Simulation summary

With r2SCAN meta-GGA, we obtain for the Σ7 (321)[-111] symmetric tilt grain boundary in fcc Cu (pulled along its normal at 0 K with the lateral lattice held, 50-site bicrystal 4.4 Å across at its narrowest with boundaries 12 Å apart) (remark: not checked against measurements) a Δσ$_{ITS}$ relative to the perfect crystal pulled along the same direction in its primitive cell of -30.2 %.